Calculations on the aqueous cleavage of the Sn-O bond of SnF3-OSn(OH)3 (a cluster model of SnO2) by HF (3 further explicit waters, etchant at 1 mol/L, a path on which the metal first binds the new group) with ωB97M-V/SMD//B3LYP-D4 (remark: this method missed its lab check; the change with temperature is unreliable; the metal has fewer neighbors than in many solids, so may react far more easily than its film; the metal may hold too few waters; ωB97M-V's barriers on metals are below measured ones; forms with a further bridge, which can be much lower, were left out) yield a Gibbs energy of activation at 80 °C taken as the largest increase from the reactants or any preceding minimum of 69.4 kJ/mol and a common logarithm of the transition-state theory (TST) rate per bond per second in 1 molar etchant at 80 °C of 2.6.
Calculations on the aqueous cleavage of the Sc-N bond of ScF2(H2O)-NHSc(OH)2(H2O) (a cluster model of ScN) by H3PO4 (3 further explicit waters, etchant at 1 mol/L, a path on which the metal first binds the new group) with ωB97M-V/SMD//B3LYP-D4 (remark: this method missed its lab check; the change with temperature is unreliable; the metal has fewer neighbors than in many solids, so may react far more easily than its film; the metal may hold too few waters; ωB97M-V's barriers on metals are below measured ones; forms with a further bridge, which can be much lower, were left out) yield a Gibbs free energy barrier at 80 °C (largest rise from the reactants or any preceding minimum, including off-path minima) of 62.0 kJ/mol, a common logarithm of the transition-state theory (TST) rate per bond per second in 1 molar etchant at 80 °C of 3.7, a Gibbs free energy barrier at 160 °C (largest rise from the reactants or any preceding minimum, including off-path minima) of 64.1 kJ/mol and a common logarithm of the transition-state theory (TST) rate per bond per second in 1 molar etchant at 160 °C of 5.2.
With ωB97M-V/SMD//B3LYP-D4, we obtain for H₃PO₄-mediated Si–O bond scission in the SiO₂ model cluster SiF₃-OSi(OH)₃ in water (6 further explicit waters, etchant at 1 mol/L, associative path) (remark: this method missed its lab check; the change with temperature is unreliable; a lower path may exist) a Gibbs energy of activation at 80 °C taken as the largest increase from the reactants or any preceding minimum of 51.3 kJ/mol, a common logarithm of the transition-state theory (TST) rate per bond per second in 1 molar etchant at 80 °C of 5.3, a Gibbs energy of activation at 160 °C taken as the largest increase from the reactants or any preceding minimum of 70.3 kJ/mol and a common logarithm of the transition-state theory (TST) rate per bond per second in 1 molar etchant at 160 °C of 4.5.
Calculations on the aqueous oxidation of the Ge-Si bond of GeH3-SiH3 (a cluster model of SiGe) by H2O2 with HF (3 further explicit waters, etchant at 1 mol/L, its parts already together, multistep oxidation) with ωB97M-V/SMD//B3LYP-D4 (remark: this method missed its lab check; the change with temperature is unreliable; ωB97M-V's barriers for Ge and SiGe are far above those from measured etch rates) yield a Gibbs energy of activation at 80 °C taken as the largest increase from the reactants or any preceding minimum of 137.7 kJ/mol and a log10 of the per-bond transition state theory rate in s⁻¹ at 80 °C with 1 M preformed etchant complex of -7.5.
Calculations on Sn–O bond breaking in Sn(OH)₃–OIn(OH)₂(H₂O) by OH⁻ (aq), a cluster model of oxides of In, Ga, Zn or Sn such as IGZO or ITO (3 further explicit waters, etchant at 1 mol/L, hydrolysis) with ωB97M-V/SMD//B3LYP-D4 (remark: this method missed its lab check; the change with temperature is unreliable; the metal has fewer neighbors than in many solids, so may react far more easily than its film; the metal may hold too few waters; ωB97M-V's barriers on metals are below measured ones; forms with a further bridge, which can be much lower, were left out) yield a Gibbs energy of activation at 80 °C taken as the largest increase from the reactants or any preceding minimum of 52.8 kJ/mol and a common logarithm of the transition-state theory (TST) rate per bond per second in 1 molar etchant at 80 °C of 5.1.
With ωB97M-V/SMD//B3LYP-D4, we obtain for the aqueous cleavage of the Al-N bond of AlCl2(H2O)-NHAl(OH)2(H2O) (a cluster model of AlN) by H3PO4 (3 further explicit waters, etchant at 1 mol/L, a path on which the metal first binds the new group) (remark: this method missed its lab check; the change with temperature is unreliable; the metal has fewer neighbors than in many solids, so may react far more easily than its film; the metal may hold too few waters; ωB97M-V's barriers on metals are below measured ones; forms with a further bridge, which can be much lower, were left out) a Gibbs energy of activation at 80 °C taken as the largest increase from the reactants or any preceding minimum of 58.3 kJ/mol, a common logarithm of the transition-state theory (TST) rate per bond per second in 1 molar etchant at 80 °C of 4.2, a Gibbs energy of activation at 160 °C taken as the largest increase from the reactants or any preceding minimum of 57.4 kJ/mol and a common logarithm of the transition-state theory (TST) rate per bond per second in 1 molar etchant at 160 °C of 6.0.
Calculations on the aqueous oxidation of the Ge-Si bond of GeH(SiH3)2-SiH3 (a cluster model of SiGe) by H2O2 with NH3 (3 further explicit waters, etchant at 1 mol/L, its parts already together, multistep oxidation) with ωB97M-V/SMD//B3LYP-D4 (remark: this method missed its lab check; the change with temperature is unreliable; ωB97M-V's barriers for Ge and SiGe are far above those from measured etch rates) yield a Gibbs energy of activation at 80 °C taken as the largest increase from the reactants or any preceding minimum of 88.2 kJ/mol and a log10 of the per-bond transition state theory rate in s⁻¹ at 80 °C with 1 M preformed etchant complex of -0.2.
With ωB97M-V/SMD//B3LYP-D4, we obtain for the aqueous cleavage of the Ti-N bond of Ti(OH)3-NHTi(OH)3 (a cluster model of the oxidised surface of a nitride of Ti) by acetic acid (3 further explicit waters, etchant at 1 mol/L, a path on which the metal first binds the new group) (remark: this method missed its lab check; the change with temperature is unreliable; the metal has fewer neighbors than in many solids, so may react far more easily than its film; the metal may hold too few waters; ωB97M-V's barriers on metals are below measured ones; forms with a further bridge, which can be much lower, were left out) a Gibbs energy of activation at 80 °C taken as the largest increase from the reactants or any preceding minimum of 26.8 kJ/mol and a common logarithm of the transition-state theory (TST) rate per bond per second in 1 molar etchant at 80 °C of 8.9.
With ωB97M-V/SMD//B3LYP-D4, we obtain for the aqueous cleavage of the B-O bond of BF2-OSi(OH)3 (a cluster model of borosilicate glass) by water (helped by H3PO4) (3 further explicit waters, etchant at 1 mol/L, associative path) (remark: this method missed its lab check; the change with temperature is unreliable; a deeper minimum may come first, from which it would be higher) a Gibbs energy of activation at 80 °C taken as the largest increase from the reactants or any preceding minimum of 43.7 kJ/mol, a common logarithm of the transition-state theory (TST) rate per bond per second in 1 molar etchant at 80 °C of 6.4 and a Gibbs energy of activation at 160 °C taken as the largest increase from the reactants or any preceding minimum of 43.7 kJ/mol.
Calculations on the aqueous-phase oxidation of Al(OH)₂(H₂O)-PH₂ (a model cluster for AlP) with H₂O₂ at the Al-P bond (3 further explicit waters, etchant at 1 mol/L, multistep oxidation) with ωB97M-V/SMD//B3LYP-D4 (remark: this method missed its lab check; the change with temperature is unreliable; B3LYP-D4 and ωB97M-V disagree, so the saddle may be misplaced; probably too high, as this functional overestimates saddles with a long O-O bond; the metal has fewer neighbors than in many solids, so may react far more easily than its film; the metal may hold too few waters; ωB97M-V's barriers on metals are below measured ones) yield a Gibbs energy of activation at 80 °C taken as the largest increase from the reactants or any preceding minimum of 78.5 kJ/mol and a common logarithm of the transition-state theory (TST) rate per bond per second in 1 molar etchant at 80 °C of 1.3.
With ωB97M-V/SMD//B3LYP-D4, we obtain for H₂O₂/HCl oxidation of the Ge-H bond in the SiGe cluster model Ge(SiH₃)₃-H, in water (3 further explicit waters, etchant at 1 mol/L, its parts already together, one-step oxidation) (remark: this method missed its lab check; the change with temperature is unreliable; ωB97M-V's barriers for Ge and SiGe are far above those from measured etch rates) a Gibbs energy of activation at 80 °C taken as the largest increase from the reactants or any preceding minimum of 134.4 kJ/mol and a log10 of the per-bond transition state theory rate in s⁻¹ at 80 °C with 1 M preformed etchant complex of -7.0.
With ωB97M-V/SMD//B3LYP-D4, we obtain for the aqueous cleavage of the Si-C bond of Si(OH)2F-CH3 (a cluster model of a low-k organosilicate) by H3PO4 (3 further explicit waters, etchant at 1 mol/L, associative path) (remark: this method missed its lab check; the change with temperature is unreliable) a Gibbs energy of activation at 80 °C taken as the largest increase from the reactants or any preceding minimum of 182.7 kJ/mol, a common logarithm of the transition-state theory (TST) rate per bond per second in 1 molar etchant at 80 °C of -14.2, a Gibbs energy of activation at 160 °C taken as the largest increase from the reactants or any preceding minimum of 200.9 kJ/mol and a common logarithm of the transition-state theory (TST) rate per bond per second in 1 molar etchant at 160 °C of -11.3.